Formula, Case, Theory, Remark, Result
"Ru (0001), bare", "reaction Hf(NMe2)4 → C8H23HfN4* + H* (by C-H scission; Hf(NMe2)4 = tetrakis(dimethylamido)hafnium) at a full inhibitor layer of pentanenitrile (bound by BuCN → C5H8N* + ½ H2; 2.5 per nm²), 1.57 nm² cell", r2SCAN+rVV10, -, Bader charge on the reacting Ru atom in the transition state 0.08 e; Bader charge on the reacting C atom in the transition state 0.28 e; Bader charge on the reacting H atom in the transition state -0.09 e
amorphous SiO₂ with 4.1 OH per 100 Å² of surface, "reaction O-[C3H9Si]* + NiCp2 → O-Ni(C5H5)* + [C3H9Si]C5H5 (NiCp2 = bis(cyclopentadienyl)nickel) at a full inhibitor layer of (dimethylamino)trimethylsilane (bound by SiMe3(NMe2) + H* → SiC3H9* + C2H7N; 2.8 per nm²), less one molecule per cell,, 1.45 nm² cell, gas at 10 Pa", transition-state theory on optB88-vdW//r2SCAN+rVV10, not checked against measurements; a higher saddle may lie on the way; an unconfirmed saddle; includes a rearrangement of the surface; one patch of a glass that a learned potential made; the slab has a lower form; with estimated vibrations, "common logarithm of the net per-site reaction rate in s⁻¹ at 150 °C, competition from other reactions ignored -30.6; common logarithm of the net per-site reaction rate in s⁻¹ at 250 °C, competition from other reactions ignored -24.9; common logarithm of the net per-site reaction rate in s⁻¹ at 350 °C, competition from other reactions ignored -20.9"
bare W(110), "reaction [C6H5N]H* + Al(iBu)3 → [C6H5N]Al(iBu)2* + isobutane (Al(iBu)3 = triisobutylaluminium) at a full inhibitor layer of aniline (bound by aniline → C6H6N* + ½ H2; 2.7 per nm²), 1.48 nm² cell, gas at 10 Pa", transition-state theory on optB88-vdW//r2SCAN+rVV10, not checked against measurements; with estimated vibrations, activation energy for reaction out of the adsorbed state from the Arrhenius equation at 250 °C 1.16 eV; log10 of the rate constant from the adsorbed state in s⁻¹ at 250 °C 1.9; log10 of the back-reaction rate constant in s⁻¹ at 250 °C -3.5; Arrhenius activation energy for desorption of the gaseous product at 250 °C 0.77 eV; log10 of the first-order rate constant for desorption of the gaseous product in s⁻¹ at 250 °C 8.9; log10 of the fraction of impinging molecules that react at 250 °C -3.1
amorphous HfO₂ with 6.7 OH per 100 Å² of surface, "tetrakis(dimethylamido)hafnium adsorbed on a full inhibitor layer of octylphosphonic acid (bound by OctPO3H2 + OH* → PC8H17O3* + H* + H2O; 5.0 per nm²), less one molecule per cell,, 1.19 nm² cell", r2SCAN+rVV10, not checked against measurements; one patch of a glass that a learned potential made; the reference layer relaxed to a lower form, E_ads of the molecule (negative = bound) -0.73 eV